Stillinger-Weber (force field) predicts that Cd1 Hg4 S1 Se1 Te3 [No. 6] has a transverse sound velocity vt of the polycrystalline aggregate of 1.513 km s⁻¹ and an elastic Debye temperature θD of 161.4 K.